Crystal, Case, Method, Remark, Result
amorphous Al2O3 surface with F at an areal density of 7.2 atoms/nm², "F atom (bonded to 2 Al of the surface) of reacted NF3 (split into NO (with O from the slab, with no bond to the surface) and 3 × F (on Al)), surface coverage 0.90 nm⁻²", HSE06 ΔSCF on r2SCAN+rVV10 geometries, "not checked against measurements; one small patch, and a learned potential made the glass; the surface is metastable, as it has a lower form; other products may be lower", core-level F 1s binding-energy shift (relative to F bonded to N in gaseous NF3) -1.58 eV
low quartz (SiO2), "Hf_Si-F_O complex, charge +1, atom: F with 1 Si at 1.59 Å, part of the defect", r2SCAN ΔSCF, "such values missed their lab check, which had only other elements", core-level F 1s binding-energy shift (relative to F on O's site at charge +1) -3.28 eV; initial-state part of the F 1s shift (relative to F on O's site at charge +1) -3.50 eV; final-state (screening) part of the F 1s shift (relative to F on O's site at charge +1) 0.22 eV
bare m-HfO2(-111) surface, "F atom (bonded to C; one of 5 alike) of intact adsorbed hexafluoroacetylacetone (enol), surface coverage 0.76 nm⁻²", r2SCAN ΔSCF on r2SCAN+rVV10 geometries, "not checked against measurements; at best metastable, as a reacted form is lower", "core-level F 1s binding-energy shift (relative to F bonded to C in gaseous Hhfac, 1.35 Å from its heavy neighbour) -1.00 eV; initial-state part of the F 1s shift (relative to F bonded to C in gaseous Hhfac, 1.35 Å from its heavy neighbour) 0.04 eV; final-state (screening) part of the F 1s shift (relative to F bonded to C in gaseous Hhfac, 1.35 Å from its heavy neighbour) -1.04 eV"